We ran r²SCAN+rVV10 on the (103) surface of tetragonal Ge5AsTe4 (I4/mmm) (terminated by half a plane of Ge, with Te and Ge beneath) and found that its outward displacement of the outermost Ge atoms relative to the slab centre is -0.56 Å.
When the (111) surface of TmTl (Pm-3m) (ending in half a plane of Tl over Tm) is calculated with r2SCAN, the outward displacement of the outermost Tl atoms relative to the slab centre is -0.13 Å.
When the (041) surface of orthorhombic GdReB4 (Pbam) (terminated by 2 B, with GdReB2 beneath) is calculated with r2SCAN, the outward displacement of the outermost B atoms relative to the slab centre is -0.28 Å.
We ran r2SCAN on the (211) surface of cubic Nb6InSb (Pm-3) (terminated by 2 Nb, with Nb2InSb beneath) and found that its outward displacement of the outermost Nb atoms relative to the slab centre is -0.32 Å.